Within HSE06, carbon substituting for oxygen (C_O) in monoclinic gallium(III) oxide (threefold O site bonded to two tetrahedral Ga, defect charge -1, open shell with 1 unpaired electron) is found to have a smallest eigenvalue of the on-site force-constant matrix of C of 5.6 eV/Å², an intermediate principal on-site spring constant k_mid of carbon of 29.3 eV/Å² and an on-site spring constant k_max of carbon in the direction of greatest stiffness of 32.5 eV/Å².